With MACE-MPA-0 (machine-learned potential), we obtain for VWFe [P4/nmm] a frequency of the lowest Γ-point optical mode (negative values denote imaginary frequencies) of 99.75 cm⁻¹.

Calculations on RuAuF6 [R-3] with r²SCAN (remark: doubtful: it includes the strain energy of another functional's geometry) yield a formation energy per atom of -1.60 eV atom⁻¹.

Calculations on Ti4NiRh [P4/mmm] with r²SCAN yield a volume of 14.9 Å³/atom.

Calculations on TaAl2 [Fddd] with AM05 (remark: doubtful: it includes the strain energy of another functional's geometry) yield a relative total energy (P6422 phase taken as zero) of -23.84 meV atom⁻¹.